crystal, space group, case, method, remark, result
"SiMe3Cl adsorbed on bare Si0.5Ge0.5(100), with buckled dimers (p(2×2))", -, "coverage 0.82 per nm², reacted: split into SiC3H9 (on Ge) and Cl (on Si), 1 Si-Cl bond opened", ωB97M-V//r2SCAN+rVV10, the same calculation in r2SCAN+rVV10 missed its lab check; one random arrangement of the alloy; other products may be lower, reactive adsorption energy from the gas (negative if exothermic) -2.19 eV
a-InGaZnO₄, -, "O atom (bonded to 2 In and 1 Zn; 3.52 Å from the defect) at an O vacancy (charge +2; the missing O was bonded to 2 In, 1 Ga and 1 Zn; nearest metals Ga at 2.2 Å, Zn at 2.4 Å, In at 2.4 Å, In at 3.0 Å and Zn at 3.4 Å)", DFT (r2SCAN), such values missed their lab check; a learned potential made the glass, quadrupole coupling C_Q of ¹⁷O 3.98 MHz; field-gradient asymmetry η 0.41
cyclo[CH₂CHCHCHCHCH]* on Si-terminated Mo₅Si₃(110), -, -, rev-vdW-DF2, this method missed its lab check, formation energy (against CH4(g) and H2(g)) 5.40 eV
reaction Rh(cod)(Cp)* → Rh(cyclo[CH2CH2CHCHCH2CHCHCH])(Cp)* + H* on Rh(111) precovered with 5.7 NH per nm², -, "1.57 nm² cell, cod: 1,5-cyclooctadiene", RPBE//rev-vdW-DF2, it binds differently on the clean surface, "energy of the transition state less that on the clean surface, both relative to the gas 1.10 eV"
tantalum diboride (TaB₂), P6/mmm, H interstitial migration, RPBE on rescaled r2SCAN geometries, "not checked against measurements; the real crystal is probably full of vacancies, unlike this ideal one", migration barrier for diffusion within the (001) plane (without zero-point energy) 0.40 eV; migration barrier for diffusion within the (001) plane (with zero-point energy from r2SCAN) 0.39 eV
clean rutile SnO₂(110) surface after O → 2 Cl exchange at 4.7 O sites per nm², -, "removal of one surface atom as SnCl4(g), simulation cell with a 1.29 nm² cross-section parallel to the surface", RPBE//r2SCAN+rVV10, not checked against measurements; an upper bound; sensitive to the slab's thickness, "removal energy (at the easiest site found, with any ligands taken from the surface) 0.06 eV"
bare (0001) face of ruthenium, -, "reaction [C5H6O2]H* + Hf(NMe2)4 → [C5H6O2]Hf(NMe2)3* + HNMe2 (Hf(NMe2)4 = tetrakis(dimethylamido)hafnium) at a full inhibitor layer of acetylacetone (enol) (bound by Hacac → C5H7O2* + ½ H2; 2.5 per nm²), cell footprint 1.57 nm²", rev-vdW-DF2//r2SCAN+rVV10, not checked against measurements, transition-state energy (relative to the separated reactants) -0.12 eV; activation barrier (from the adsorbed state) 0.70 eV; reaction energy (from the separated reactants to the adsorbed products) -1.40 eV; reaction energy (from the separated reactants to the separated products) -0.76 eV
"Na–Tc pair (neutral atoms, isolated)", -, "lowest electronic state found, relative to the separated-atom limit", scalar-relativistic MP2, "not checked against measurements; less sure, as one determinant describes the pair poorly", interaction energy (0.8 Å apart) 192.4 eV; interaction energy (2 Å apart) 1.747 eV; interaction energy (2.2 Å apart) 0.626 eV; interaction energy (2.4 Å apart) 0.040 eV
elementary step CH₂OH* + * → CHOH* + H* on Ni(111), -, -, RPBE//rev-vdW-DF2, not checked against measurements, reaction energy (each species adsorbed separately) -0.29 eV
gaseous ZrCpH2, -, name: (cyclopentadienyl)dihydridozirconium, ωB97M-V//ωB97X-D3(BJ), -, Zr 4d share of the orbital emptied by vertical ionization 75 %; Zr 5s share of the orbital emptied by vertical ionization 15 %; C 2p share of the orbital emptied by vertical ionization 5 %; root-mean-square radius of the orbital emptied by vertical ionization 1.6 Å
the aqueous cleavage of the Si-N bond of Si(NHSiH3)3-NH2 (a cluster model of silicon nitride) by water, -, "3 further explicit waters, in pure water, associative path", LC-ωPBE-D3(BJ)/SMD//B3LYP-D4, "this method missed its lab check; in ωB97M-V/SMD it lies below a neighboring minimum, so is no barrier from that side", "Gibbs energy of the second transition state relative to the separated reactants (Si-N breaks, 25 °C) 7.4 kJ/mol"
SiClF_ads → SiCl_ads + F_ads on silicon-terminated CoSi₂(111), -, -, rev-vdW-DF2, this method missed its lab check, activation barrier from the adsorbed reactant 0.93 eV
H⁺-consuming complexation of aqueous [Ti(OH)₄(H₂O)₂] by C₂F₃O₂⁻ yielding [TiO(C₂F₃O₂)(OH)(H₂O)₃] and H₂O, -, "ligand, in any protonation state: trifluoroacetate", ωB97M-V/C-PCM//B3LYP-D4 with no outer waters and a literature proton hydration energy, "not checked against measurements, and ωB97M-V/SMD's mean absolute error on binding constants is 8.1 log units", log10 of the equilibrium constant at 25 °C 3.0
a-In–Ga–Zn–O with cation ratio In:Ga:Zn = 1:1:2, -, "O atom (bonded to 1 In, 1 Ga and 2 Zn; to 1 Ga and 3 Zn without the defect; 3.85 Å from the defect) at an O vacancy (charge +2; the missing O was bonded to 1 In, 1 Ga and 2 Zn; nearest metals Zn at 1.7 Å, In at 2.3 Å, Ga at 2.5 Å, Zn at 3.1 Å and Zn at 3.3 Å)", LAK on r2SCAN geometries, such values missed their lab check; a learned potential made the glass; includes a lasting rearrangement of the glass, quadrupole coupling C_Q of ¹⁷O -2.76 MHz
3C-carborundum, -, "B substitutional on C, 3C polytype, charge 0, spin 1/2, about C1 symmetry, nucleus: B with 4 Si at 1.92 to 2.02 Å, part of the defect and with the most spin", hybrid DFT (HSE06), in a test radical the isotropic part was over 25% off the all-electron value, isotropic ¹¹B hyperfine coupling a 8.26 MHz; axial ¹¹B hyperfine coupling b (A∥ = a + 2b) 23.3 MHz
cobalt monosilicide (CoSi), P2₁3, "one O atom captured by the Co monovacancy, O with 2 Si and 1 Co neighbors, incl. vacancy formation, μ_O from H₂O with H₂ released, μ_Co from pure Co", r2SCAN+rVV10 on rescaled r2SCAN geometries, not checked against measurements, solution energy (without zero-point energy) 3.21 eV; solution energy (with zero-point energy from r2SCAN) 3.00 eV
gaseous ZrCl3(NCO), -, name: trichloro(isocyanato)zirconium, binary-encounter-Bethe (BEB) theory on Hartree-Fock orbitals with an ωB97M-V threshold, not checked against measurements; Hartree-Fock's electronic state may differ from DFT's, total electron-impact ionization cross section at 12 eV 0.0844 Å²; total electron-impact ionization cross section at 15 eV 1.25 Å²; total electron-impact ionization cross section at 20 eV 4.93 Å²; total electron-impact ionization cross section at 30 eV 10.2 Å²; total electron-impact ionization cross section at 50 eV 14.8 Å²; total electron-impact ionization cross section at 70 eV 16.0 Å²
a-In–Ga–Zn–O with cation ratio In:Ga:Zn = 2:1:1, -, "O atom (of a hydroxyl; neighbours Zn at 2.01 Å (which has 4 O), In at 2.22 Å (6 O), In at 2.37 Å (7 O); H at 0.967 Å; 0.97 Å from the defect) at interstitial H (charge +1; as a hydroxyl; nearest metals Zn at 2.3 Å, In at 2.6 Å, In at 2.7 Å, In at 2.9 Å and In at 2.9 Å), 1 eV broadening applied, energy calibrant: measured ZnO peak", LAK with a full core hole on r2SCAN geometries, not checked against measurements; a learned potential made the glass, peak cross-section of the O K-edge absorption (1st of 4 peaks) 1.29 Mb; peak cross-section of the O K-edge absorption (2nd of 4 peaks) 0.86 Mb; peak cross-section of the O K-edge absorption (3rd of 4 peaks) 0.72 Mb; peak cross-section of the O K-edge absorption (4th of 4 peaks) 0.44 Mb
gas-phase reaction Ta(vinyl)Cl4 → TaHCl4 + C2H2, -, -, transition-state theory on PBE0-D3(BJ), not checked against measurements; the saddle lies below the separated products, log10 of the high-pressure rate constant in s⁻¹ (200 °C) -6.8; log10 of the high-pressure rate constant in s⁻¹ (300 °C) -3.3; log10 of the high-pressure rate constant in s⁻¹ (400 °C) -0.8
B-doped tetragonal (P42/nmc) ZrO₂ with B on 6.25% of cation sites and compensating vacancies on 1.56% of O sites, -, "fully relaxed Zr₃₀B₂O₆₃ supercell, one special quasi-random structure", r2SCAN+rVV10, "the tetragonal cell is distorted, and is tetragonal only on average", mean Bader charge of B 2.43 e; mean Bader charge of Zr 2.70 e; mean Bader charge of O -1.36 e
unsupported 6-cation-layer Hf₀.₅Zr₀.₅O₂ (001) slab cleaved from the monoclinic P21/c phase, -, "ordered in alternate Hf and Zr planes, 2×1 simulation cell, zero adsorbate coverage", r2SCAN+rVV10, this method missed its lab check, change from the bulk in the spacing between cation layers 1 and 2 (counted from the face with the higher vacuum level) -1.4 %; change from the bulk in the spacing between cation layers 2 and 3 (counted from the face with the higher vacuum level) 1.5 %; change from the bulk in the spacing between cation layers 3 and 4 (counted from the face with the higher vacuum level) 1.4 %; change from the bulk in the spacing between cation layers 4 and 5 (counted from the face with the higher vacuum level) 1.5 %; change from the bulk in the spacing between cation layers 5 and 6 (counted from the face with the higher vacuum level) 1.8 %
bare (100) facet of MgO, -, "ligand transfer O* + NbF5 → O-NbF4* + F*, which hands F to a top Mg atom (originally bonded to 5 O), simulation cell with a 1.41 nm² cross-section parallel to the surface", r2SCAN+rVV10, not checked against measurements; a higher saddle may lie on the way; a lower path may exist; the saddle may be that of another motion, activation barrier (from the adsorbed state) 2.78 eV; transition-state energy (relative to the separated reactants) -0.43 eV; reverse barrier 0.09 eV
gas-phase reaction TaCpCl4 → TaCl4 + Cp, -, -, PBE0-D3(BJ), -, shortest Ta-C distance to the leaving ligand in the reactant 2.403 Å; longest Ta-C distance to the leaving ligand in the reactant 2.422 Å; total Wiberg-Mayer bond order to the leaving ligand 1.51; Bader charge on the leaving ligand in the reactant -0.18 e; electronic dissociation energy to unrelaxed fragments 474 kJ/mol
reactant complex for gas-phase oxidative addition of CH₃OH to MoCl₄ to give MoH(CH₃O)Cl₄, -, in the S = 1 spin state, PW6B95-D3(BJ)//ωB97X-D3(BJ), not checked against measurements, enthalpy at 298 K relative to the separated reactants -70.0 kJ/mol
wurtzite AlN, P63mc, "P on N's site, charge +1, 1 unpaired electron, no free-carrier scattering, 1e20 defects/cm³", r2SCAN + T-matrix and Boltzmann transport, this method missed its lab check on dopants that give free carriers; the defect's scattering is probably a little low; leaves out scattering by the defect's spin or reorientation, lattice thermal conductivity at 300 K (perpendicular to c) 115 W/(m K); lattice thermal conductivity at 300 K (along c) 108 W/(m K)
α-Al2O3, R-3c, interstitial Cl, DFT (r2SCAN), the guest may have taken a host atom's site, Bader charge of the Cl atom (defect charge +1) -0.94 e; Bader charge of the Cl atom (defect charge -1) -0.96 e
O-deficient monoclinic Hf₀.₇₅Zr₀.₂₅O₂ (P21/c) with 6.25% of O sites vacant and uncompensated, -, "fully relaxed Hf₂₄Zr₈O₆₀ supercell, one special quasi-random structure", r2SCAN+rVV10, -, mean Born effective charge of Hf 5.24 e; mean Born effective charge of Zr 4.30 e; mean Born effective charge of O -2.67 e
"loss of one O atom from adsorbed MoO(C₆H₆) to the Mo(110) surface, leaving Mo(C₆H₆)* and O*, at an oxygen precoverage of 10.7 atoms per nm²", -, 1.12 nm² of surface per periodic cell, optB88-vdW//rev-vdW-DF2, "the same calculation in rev-vdW-DF2 missed its lab check on clean surfaces' barriers; the layer rearranges into a higher form than its reference, and a lower one may exist; the layer has a lower arrangement that the search missed; the barrier may be far too high, as the path may not begin at the reactant's lowest pose; only an estimate, as no saddle converged", activation barrier from the adsorbed reactant 1.60 eV
gas-phase dissociation HfF3(NMe2)⁺ → HfF2(NMe2) + F⁺, -, -, ωB97M-V//ωB97X-D3(BJ), not checked against measurements; a structure keeps a stray imaginary mode, dissociation energy at 0 K 15.80 eV
tungsten silicide (WSi₂), I4/mmm, "atomic site-swapping disorder, long-range order parameter S = 0.50, with 1 fully ordered and 0 fully disordered", r2SCAN on PBEsol geometries, "the lattice partly rebuilt itself on relaxing; a cell changed shape, which a film might not allow", rough share of the projected density of states at the Fermi level (on W) 79 %; rough share of the projected density of states at the Fermi level (on Si) 21 %
yttrium monosilicide (YSi), Cmcm, native Y interstitial, PBEsol + transition-state theory with r2SCAN vibrations, the same calculation in r2SCAN missed its lab check on diffusion in compounds, log10 of the defect's own diffusion coefficient in cm²/s at 300 °C (along c) -12.4
wurtzite ZnO doped with 25% Be on the cation sites, -, "(0001) film, -2% epitaxial strain, one Zn₃₆Be₁₂O₄₈ SQS supercell", DFT (PBEsol), not checked against measurements; linear only in small strains, longitudinal sound speed along c at open circuit 7.05 km/s